Simulation summary

Task: estimate the r2SCAN+rVV10 result for Zr4SnSe8 [R-3m].
Answer: computed band gap 0.00 eV

Q: What does hybrid DFT (HSE06) give for rhombohedral NiFe3Sb2(PO4)6 [R3]?
A: The computed band gap is 1.20 eV.